Computed values

Q: What does rev-vdW-DF2 give for the AbC CbA-stacked ZrSSe/PtSe2 heterobilayer with ZrSSe on top, ordered Se-Zr-S from the bottom (sites lettered from the bottom, anions in capitals, strained to a common lattice) (remark: not checked against measurements; sensitive to the choice of valence shells)?
A: The E − E(AbC AcB) is 76.27 meV per unit cell and the distance from the top atomic plane of the lower layer to the bottom atomic plane of the upper layer is 3.641 Å.

Task: estimate the rev-vdW-DF2 result for an antiparallel bilayer of CdI2-type CaBr2 in AbC CbA stacking (sites lettered from the bottom, anions in capitals) (remark: not checked against measurements; sensitive to the choice of valence shells).
Answer: E − E(AbC AcB) 60.92 meV per unit cell and distance from the top atomic plane of the lower layer to the bottom atomic plane of the upper layer 3.850 Å

Q: What does rev-vdW-DF2 give for SnSSe over SnSe2 (S, Sn and Se planes from the bottom up) at the AbC AcB/AbC BaC midpoint stacking (sites lettered from the bottom, anions in capitals, strained to a common lattice) (remark: not checked against measurements; sensitive to the choice of valence shells)?
A: The E − E(AbC AcB) is 20.50 meV per unit cell and the distance from the top atomic plane of the lower layer to the bottom atomic plane of the upper layer is 3.042 Å.